## bare monoclinic HfO2(-111), band of the Mo-O stretch of O bonded to Hf and Mo (the higher in wavenumber of 2 such; one mode per cell) at the reacting site after the step MoO2Cl2 → MoO2Cl* + Cl*, 1.3 nm² cell
GGA-PBEsol results
remark: not checked against measurements; the product may have lower forms; rough, from few k-points
infrared band strength per cell, summed over the two in-plane axes: 290 km/mol

## hydroxylated α-Al2O3(0001) slab carrying 15.3 bridging OH groups per square nanometer of surface, O atom (bonded to Mo; accepting an H bond from O) of intact adsorbed MoOCl4, surface coverage 0.73 nm⁻²
r2SCAN ΔSCF on r2SCAN+rVV10 geometries results
remark: its lab check passed, but had no case like this; a bond of the surface opens; less sure, as electrons probably drifted into a level that the hole pulls down
E_B(O 1s) (adsorbate-free surface E_vac = 0, calibrated to one experimental line): 535.76 eV
ΔE_B(O 1s) relative to the substrate line: 1.52 eV
final-state contribution to the O 1s core-level shift relative to the substrate peak: -1.62 eV

## dissociative electron ionisation of an isolated CrS molecule into Cr⁺, neutral S and 2 outgoing electrons
ωB97M-V//ωB97X-D3(BJ) results
remark: not checked against measurements; spin-contaminated
0 K thermochemical limit for the reaction: 9.87 eV

## gas-phase reaction SiF3CH3 → CH3F + SiF2
ωB97M(2)//PBE0-D3(BJ) results
remark: not checked against measurements
298 K enthalpy of reaction: 395.3 kJ/mol

## aqueous conversion of [Ge(C3H4O3)(OH)2(H2O)] (trigonal bipyramidal, singlet, ligand bound by 1 alcohol O and 1 carboxyl O) to [Ge(C3H5O3)(OH)3] (trigonal bipyramidal, singlet, ligand bound by 1 alcohol O and 1 carboxyl O, protonated at carboxyl O), balanced by liquid water; ligand, in any protonation state: L-lactate
ωB97M-V/SMD//B3LYP-D4 with 12 explicit outer waters and a learned potential's vibrations results
remark: not checked against measurements; unsure by about 10 kJ/mol
change in standard Gibbs free energy at 25 °C: 16.0 kJ/mol

## ZB gallium(III) arsenide, hydrogen interstitial (H_i), q = -1, n_def = 1 × 10²⁰ cm⁻³, no scattering by free carriers
PBEsol (partly with r2SCAN force constants) + T-matrix and Boltzmann transport results
remark: the same calculation in r2SCAN missed its lab check on dopants that give free carriers; the defect's scattering is probably a little low; from a small supercell, whose images affect the defect strongly
κ_L at 200 K: 27.9 W/m·K
κ_L at 400 K: 15.7 W/m·K
κ_L at 600 K: 10.9 W/m·K

## N interstitial located at the Sigma 9 (221)[1-10] symmetric tilt boundary in RuAl of CsCl type, solute coverage of one atom per 0.80 nm²
r2SCAN meta-GGA results
remark: not checked against measurements
lowest segregation energy relative to an interstitial site in bulk RuAl (negative = favored): -0.64 eV

## [HfCl(OH)3(H2O)2]⁰(aq), octahedral structure, 2S + 1 = 1
B3LYP-D4/C-PCM with 12 explicit outer waters results
mean distance from hafnium to the coordinated chlorine atoms: 2.569 Å
mean bond length ⟨Hf–OH⟩: 2.022 Å
mean bond length ⟨Hf–O_w⟩: 2.283 Å
number of hydrogen bonds donated to outer-sphere water molecules: 6
count of accepted hydrogen bonds from outer-sphere water: 5

## polar orthorhombic (Pca21) Hf0.5Zr0.5O2 with Tm on 18.8% of the cation sites and compensating vacancies on 4.69% of the O sites, stress-free, one quasi-random Hf13Zr13Tm6O61 cell
r2SCAN meta-GGA results
remark: the polar phase is strongly distorted
mean static relative permittivity at constant strain: 24.8
low-frequency dielectric constant along [100], the long axis, at constant strain: 21.4
b-axis static k value at fixed strain: 24.9
clamped static relative permittivity along the polar axis c: 28.1

## Σ7 (321)[-111] symmetric tilt grain boundary in bcc Mo
r2SCAN meta-GGA results
distance from the centre of the largest interstitial void to the nearest atomic nucleus: 2.08 Å

## Fe_W–V_Se complex in free-standing monolayer 2H-WSe2
r2SCAN+rVV10 results
remark: such values missed their lab check
ε(-/2-) − E_v: 2.01 eV
E_c − ε(-/2-): -0.30 eV
position of the -1/-2 defect transition level relative to E_vac: -3.34 eV

## dissociative ionization of gas-phase MoSF by electron impact to give MoS⁺ + F + 2e⁻
ωB97M-V//ωB97X-D3(BJ) results
remark: not checked against measurements
0 K thermochemical limit for the reaction: 13.00 eV

## cubic indium sesquioxide, diffusion of the Y_In-v_In complex, path: the lowest for long-range travel, charge -3
GGA-PBEsol results
remark: a rival form or path lies close; not checked against measurements
lowest principal value of the migration dipole tensor, P_saddle − ⟨P_ground⟩ with the ground state averaged over its orientations (positive when it dilates the lattice): -10.8 eV
intermediate principal value of the saddle-point elastic dipole tensor relative to the orientation-averaged ground state (positive = expansive): -0.3 eV
largest principal value of the saddle-point elastic dipole tensor relative to the orientationally averaged ground-state dipole tensor (positive for lattice expansion): 7.6 eV

## clean (100) surface of TiN, reaction MoOCl4 → MoOCl3* + Cl* at a full inhibitor layer of butylphosphonic acid (bound by BuPO3H2 → PC4H10O3* + ½ H2; 5.6 per nm²), less one molecule per cell,, 1.78 nm² periodic slab model
optB88-vdW//r2SCAN+rVV10 results
remark: not checked against measurements; a product has no bond to the surface, and might desorb
reaction energy before product desorption, relative to the separated reactants: -1.96 eV

## loss of one O atom from adsorbed MoO2Cl2 to the surface, forming MoOCl2* and O*, on Si-terminated Mo3Si(110)
rev-vdW-DF2 results
remark: this method puts whole depositions too far uphill
reaction energy with each species adsorbed separately: 0.03 eV

## amorphous In-Zn-O with In:Zn = 5:1, O atom (neighbours In at 2.17 Å (which has 5 O), In at 2.19 Å (6 O), In at 2.26 Å (5 O), In at 2.28 Å (5 O)), quenched structure 1, no defects
LAK ΔSCF on r2SCAN geometries results
remark: not checked against measurements; a learned potential made the glass
O 1s binding energy relative to the average for oxygen in the defect-free film: 0.29 eV

## one Co adatom on freestanding perfect 1H-WSe2 monolayer with the in-plane lattice expanded by 4% biaxially
r2SCAN+rVV10 results
remark: this method missed its lab check
binding energy at the global-minimum site with respect to the free atom, positive if bound: 2.69 eV
transition-state energy relative to the isolated atom, for passage through the sheet: -1.58 eV
adsorption energy at the most stable site relative to bulk Co, negative if more stable than the bulk: 2.20 eV
formation energy of the pass-through transition state, referenced to bulk Co: 3.31 eV

## C2H5* on Ru(10-15)
rev-vdW-DF2 results
net charge of the adsorbed species by Bader analysis: -0.19 e
adsorption-induced work function shift Δφ for a surface area of 1.35 nm² per adsorbate: -0.44 eV
highest-frequency harmonic mode of the adsorbate: 3045 cm-1

## V_O defect in the vicinity of the interface between Al2O3 and the As-terminated (001) surface of In0.5Ga0.5As, 1.0 Å into the amorphous Al2O3 from interface 1, the upper As-terminated (001) face of In0.5Ga0.5As against Al2O3, total charge +1, reaction: H in the O vacancy → the vacancy + H on a nearby anion
r2SCAN meta-GGA results
remark: one path at one site in one model; more than one step, with one saddle converged; not checked against measurements
energy barrier from the initial state to the transition state: 2.10 eV
E_a,rev: 0.43 eV

## low-density amorphous InGaZnO4 (4.75 g/cm³), Zn atom (neighbours O at 1.84, 1.87 and 2.00 Å; nearest metal Zn at 2.93 Å), quenched structure 8, no defects
r2SCAN meta-GGA results
remark: not checked against measurements; a learned potential made the glass
Zn 1s XPS binding energy shift (initial-state approximation) referenced to the mean of all Zn sites in the defect-free film: 0.53 eV

## gas-phase reaction Zr(MeCp)(OiPr)3 → Zr(MeCp)(OiPr)2 + OiPr
ωB97M(2)//PBE0-D3(BJ) results
remark: not checked against measurements
BDE at 298 K: 457.4 kJ/mol

## gaseous SrCp, name: (cyclopentadienyl)strontium
ωB97M-V//ωB97X-D3(BJ) results
remark: not checked against measurements
vertical IP: 4.82 eV
IE_ad: 4.78 eV
electron affinity at the fixed neutral geometry: 0.71 eV
adiabatic EA: 0.81 eV
E(neutral) − E(anion) at the anion's equilibrium geometry: 0.81 eV

## amorphous In-Zn-O with In:Zn = 1:3, defectless
r2SCAN meta-GGA results
remark: such values missed their lab check; a learned potential made the glass
mean size of the quadrupole coupling C_Q of ⁶⁷Zn (highest of 4 quenched samples): 21.1 MHz
scatter (1σ) of the mean size of the quadrupole coupling C_Q of ⁶⁷Zn (over 4 quenched samples): 0.6 MHz

## the reaction CH3C(O)NCH* + O* → CH3C(O)NC* + OH* on Rh(111)
RPBE//rev-vdW-DF2 results
remark: not checked against measurements
reaction energy with each species adsorbed separately: -0.22 eV

## the gas-phase dissociative ionization e⁻ + SbOCl3 → SbOCl2 + Cl⁺ + 2 e⁻
CCSD(T)//ωB97X-D3(BJ) results
remark: not checked against measurements
0 K thermochemical limit for the reaction: 15.76 eV

## β-Si3N4(0001) with 6.0 NH2 and 6.0 NH per nm², band of the Si-N stretch of NH2 bonded to Si (mixed with the motion of the slab's own bonds; 2 modes per cell) at the reacting site before the step N-H* + SiMe3(NMe2) → N-SiMe2(NMe2)* + CH4, 1.5 nm² cell
GGA-PBEsol results
remark: such values missed their lab check in r2SCAN+rVV10
intensity-weighted band centre (harmonic): 827 cm-1

## ZrO2 (polar orthorhombic, No. 29) doped with Lu and Ta on 6.25% and 6.25% of the cation sites respectively, cell and ions relaxed to zero stress, single Zr28Lu2Ta2O64 SQS cell
GGA-PBEsol results
remark: not checked against measurements
bulk modulus K (VRH): 205 GPa
G_H: 102 GPa

## zinc-blende Ge0.5Si0.5 [F-43m], tantalum atom occupying a germanium lattice site (Ta_Ge), modeled as ordered, net defect charge -1 e, 2S = 2, defects at 1 × 10²⁶ m⁻³, scattering by free carriers omitted
HSE06 (partly with r2SCAN force constants) + T-matrix and Boltzmann transport results
remark: the same calculation in r2SCAN missed its lab check on dopants that give free carriers; leaves out scattering by the defect's spin or reorientation; from a small supercell, whose images affect the defect strongly; the real, disordered material conducts heat much less well
κ_L at 200 K: 53.7 W/m·K
κ_L at 400 K: 32.5 W/m·K
κ_L at 600 K: 24.9 W/m·K

## In-Ga-Zn oxide (amorphous, 2:3:1 metal atomic ratio), In atom (bonded to 5 O; 3.44 Å from the defect) at an O vacancy holding two H (charge 0; as two H on metals; the missing O was bonded to 2 In, 1 Ga and 1 Zn; nearest metals In at 1.8 Å, Ga at 2.1 Å, Zn at 2.4 Å, In at 2.4 Å and In at 3.4 Å)
r2SCAN meta-GGA results
remark: not checked against measurements; a learned potential made the glass; with the core hole its sign may differ
In 1s XPS binding energy shift (initial-state approximation) referenced to the mean of all In sites in the defect-free film: 0.50 eV
In 1s binding energy shift in the initial-state approximation, relative to the same atom without the defect: 0.04 eV

## dissociative electron capture by gaseous MoF3 to give MoF2 + F⁻
PBE0-D3(BJ)//ωB97X-D3(BJ) results
remark: not checked against measurements
0 K thermochemical limit for the reaction: 2.11 eV

## indium ad-atom on a free-standing InSe sheet one layer thick
HSE06 hybrid DFT results
remark: a shallow level, mostly set by the cell's size; depends on the cell's size; such values missed their lab check
ε(+/0) − E_v: 1.90 eV
E_c − ε(+/0): 0.37 eV
position of the +1/0 defect transition level relative to E_vac: -4.54 eV

## the gas-phase dissociation LaH2(OH) → LaH(OH) + H
PBE0-D3(BJ)//ωB97X-D3(BJ) results
remark: not checked against measurements
ΔE_diss(0 K): 2.72 eV